DFT results

Cd2Mg2S3Se [R3m]; DFT-LDA; directional harmonic mean hole mass ⟨1/m_h*⟩⁻¹: 0.411 m_0
Sr3AsCl3 [Pm-3m]; r2SCAN meta-GGA; min. optical phonon freq. at Γ (imag. as negative): 67.75 1/cm
Na2PbI4 [Cmmm], +1.2% isotropic strain within the (001) plane; DFT (PBEsol); static k value: 10.1
Ga2TaNbO8 [P2]; r2SCAN meta-GGA (remark: doubtful); CBM effective mass: 1.19 m_0
Ta3Mo5 [P-4m2]; r2SCAN meta-GGA; V/N: 16.4 Å³/atom
InAlS2 [C2/c]; PET-MAD-S 1.6 (machine-learned potential) (remark: without LO-TO splitting); top zone-centre optical mode: 508 1/cm
ZnSnF6 [Fm-3m]; PET-MAD-S 1.6 (machine-learned potential); shear modulus (VRH average): 33.15 GPa; E_Hill: 88.47 GPa; second-order elastic constant C11: 188.8 GPa; second-order elastic constant C12: 39.19 GPa; second-order elastic constant C44: 17.85 GPa; ν_VRH: 0.334
half-Heusler TaCoSn [F-43m]; DFT-LDA; CBM effective mass: 1.20 m_0